Simulation summary

Task: estimate the r2SCAN meta-GGA result for a thiospinel CuS4Zr2(100) slab (remark: on the first side of (100), N next to Zr, H to S).
Answer: barrier to splitting adsorbed NH3 in r2SCAN 1.42 eV, barrier to splitting gaseous NH3 in r2SCAN 0.30 eV, energy of NH3's fragments side by side in r2SCAN 0.01 eV and transition-state energy for splitting NH3 in r2SCAN 0.299 eV

Q: What does r2SCAN meta-GGA give for an Au4Ge2La(131) slab [Cmmm] (remark: on (131), N next to La, H to Ge and La)?
A: The barrier to splitting adsorbed NH3 in r2SCAN is 1.40 eV, the barrier to splitting gaseous NH3 in r2SCAN is 0.35 eV and the transition-state energy for splitting NH3 in r2SCAN is 0.348 eV.